Ru(0001), with a quarter layer of O in hcp hollows (2×2), surface Ru atom (bonded to O and 9 Ru, and to C of the adsorbate; 1.0 Å below the adsorbate-free surface's top heavy atom; one of 2 alike) beside intact adsorbed RuCpEt(CO)2, coverage 0.99 per nm² by r²SCAN+rVV10 (remark: at best metastable, as a reacted form is lower) → r(Ru-O) 2.04 angstrom, min. Ru-Ru bond distance 2.65 angstrom, largest bond length d(Ru–Ru) 2.83 angstrom, surface–adsorbate Ru–C bond length 2.20 angstrom